Q: What does DFT (PBEsol) give for ScBO₃ (R3̄c, No. 167) (with the lattice vectors of LuBO₃)?
A: The m_h* (harmonic average over directions) is 1.751 m_0.

Task: estimate the DFT (PBE) result for Sc3AlN4 (I4/mmm) (-1% biaxial strain in the (001) plane).
Answer: m_h* (harmonic average over directions) 0.312 m_0

Q: What does PBEsol+D3(BJ)+SOC give for wurtzite ZnTe (P6₃mc, No. 186) (external pressure of 1.5 GPa)?
A: The m_h* (harmonic average over directions) is 0.179 m_0.
As measured, ZnTe (phase not stated) at ambient pressure has a hole mass of 0.6 m_e (weighted average).

Task: estimate the DFT (PBEsol) result for antifluorite Rb₂S (Fm3̄m, No. 225) (remark: doubtful).
Answer: m_h* (harmonic average over directions) 2.475 m_0

Task: estimate the RPBE+D3 result for zinc-blende BeTe (uniaxial strain ∥ [111]: -1%).
Answer: m_h* (harmonic average over directions) 0.271 m_0

Task: estimate the vdW-DF result for Ga₂AlP₂N (Cm, No. 8) (remark: doubtful).
Answer: m_h* (harmonic average over directions) 0.529 m_0

Task: estimate the GLLB-SC result for alpha-Li₃Sb.
Answer: m_h* (harmonic average over directions) 0.488 m_0

Task: estimate the DFT-LDA result for zinc-blende SiC (ε_biax = +3% in the (110) plane, all other strains zero).
Answer: m_h* (harmonic average over directions) 0.495 m_0
Measurements on unstrained SiC (3C, F-43m) find a hole mass of 0.45 m_e.